harmonic transition-state theory on rev-vdW-DF2 gives the breakup of surface-bound HCOOH into adsorbed HCO and OH fragments on the (0001) face of ruthenium already carrying 5.9 CH3 per square nanometer (slab cell with a surface area of 1.02 nm²) (remark: this method missed its lab check on clean surfaces' barriers; any barrier to entering the layer is left out) a log10 of the reactive sticking coefficient at 300 °C, neglecting site blocking by the layer of -1.0. harmonic transition-state theory on RPBE//rev-vdW-DF2 predicts that the decomposition of surface-bound MoCl5 to surface-bound MoCl4 and Cl on Mo(110) with 14.3 coadsorbed Al atoms per nm² (slab cell with a surface area of 1.12 nm²) (remark: may be too fast, as any rise to the separated fragments isn't counted) has a common logarithm of the reaction probability per molecule striking the surface from the gas at 300 °C of 0.0. harmonic transition-state theory on RPBE//rev-vdW-DF2 predicts that the reaction Rh(MeCp)(chd)* → Rh(chd)* + (MeCp)* on Rh(111) precovered with 1.3 (MeCp) per nm² (1.57 nm² cell, chd: 1,3-cyclohexadiene) (remark: any barrier to entering the layer is left out; the saddle is mainly another motion than the bond's breaking; may be too fast, as any rise to the separated fragments isn't counted) has a log10 of the reactive sticking coefficient at 300 °C, neglecting site blocking by the layer of -21.3. harmonic transition-state theory on RPBE//rev-vdW-DF2 gives the reaction Ir(acac)(CO)2* → Ir(CO)2* + acac* on Ir(211) precovered with 7.7 NH per nm² (1.82 nm² cell, acac: acetylacetonate) (remark: may be too fast, as any rise to the separated fragments isn't counted) a log10 of the reactive sticking coefficient at 300 °C, neglecting site blocking by the layer of -16.0.